At the PET-OMat-S (machine-learned potential) level, Hg substituting for Al in Au5Ag4Al (P4/mmm) (1 in 4) shows a substitution energy E_sub of 1.6 eV.

According to r2SCAN, the (100) facet of KCO2H (Cmcm, orthorhombic) (film thickness 11.7 Å) has an ionisation energy of 7.1 eV.